BiSeI (space group Pnma), neutral Se vacancy | r2SCAN+rVV10 | energy to create a vacancy of the most electronegative constituent: 1.73 eV | change in net magnetic moment per vacancy: 0.00 μB